First-principles data

| compound | symmetry | method | net magnetization [μB per atom] |
|---|---|---|---|
| orthorhombic dicalcium silicide | - | r²SCAN+rVV10 | 0.00 |
| tetragonal Ba122 | I4/mmm | r2SCAN | 0.00 |
| hexagonal PtNaSb | P63mc | r²SCAN+rVV10 | 0.00 |
| orthorhombic GaHgAgSe3 | C2221 | r²SCAN+D4 | 0.00 |
| monoclinic potassium fluoroselenite | P21/m | r2SCAN | 0.00 |
| cubic PbHgPd | F-43m | r2SCAN | 0.00 |
| triclinic ordered ReSe0.5S1.5 | P-1 | r2SCAN | 0.00 |
| Na2Li3Hg2Bi5 | P3m1 | r²SCAN+rVV10 | 0.00 |
| rhombohedral Au3K3P2 | R-3m | r²SCAN+rVV10 | 0.00 |
| monoclinic SnP2N4 | Cm | r²SCAN+rVV10 | 0.00 |
| rhombohedral InMgCaP2 | R-3m | r²SCAN+rVV10 | 0.00 |
| cubic PbPdRhY | F-43m | r2SCAN | 0.00 |
| monoclinic Lu2NO2Cl5 | Cm | rev-vdW-DF2 | 0.00 |
| rhombohedral arsenous acid | R-3 | r2SCAN | 0.00 |
| orthorhombic NiCsP | Cmcm | r²SCAN+rVV10 | 0.00 |
| trigonal CdKAs3O6 | P3c1 | r2SCAN | 0.00 |